Simulation summary

1. H-terminated 4H-SiC(000-1) (one H per top C atom) after adsorption of 6.1 HF per nm², simulation cell with a 0.98 nm² cross-section parallel to the surface: r²SCAN+rVV10 (remark: a rebuilt layer, which a real surface needn't reach; from a provisional projection; on the hexagonally stacked one of this polytype's two terraces) average ICOHP of the F-Si bonds for added F coordinated to 1 Si -8.99 eV, mean F-Si bond order (ICOBI) for added F bonded to 1 Si 0.68
2. amorphous Si3N4 model with F and NH, rearranged, after 3.4 HF per square nanometre have adsorbed, simulation cell with a 1.16 nm² cross-section parallel to the surface: r²SCAN+rVV10 (remark: a rebuilt layer, which a real surface needn't reach; from a provisional projection; one patch of a glass that a learned potential made) average ICOHP of the F-Si bonds for added F coordinated to 1 Si -8.88 eV, mean F-Si bond order (ICOBI) for added F bonded to 1 Si 0.65